AMSET without the carriers' screening of phonons (r²SCAN's bands fitted to HSE06's, with spin-orbit coupling) predicts that Sn₂GeTe₃ (P3₁, #144) has a μ_n from AMSET at 600 K and 10¹⁹ electrons/cm³ of 175 cm2/V·s.

AMSET without the carriers' screening of phonons (r²SCAN's bands fitted to HSE06's, with spin-orbit coupling) predicts that GeSiSe₃ (C2/m, #12) has a μ_n from AMSET at 600 K and 10¹⁹ electrons/cm³ of 33 cm2/V·s.